According to HSE06 on r²SCAN geometries, a Ga atom (bonded to 4 O; 3.63 Å from the defect) at an O vacancy (charge +2; the missing O was bonded to 2 In and 1 Ga; nearest metals Ga at 1.7 Å, In at 2.5 Å, In at 2.7 Å, Zn at 3.1 Å and In at 3.4 Å) in InGaZnO₄ (amorphous, low density, 4.75 g/cm³) (remark: such values missed their lab check; a learned potential made the glass) has a ⁷¹Ga QCC (C_Q) of -29.8 MHz.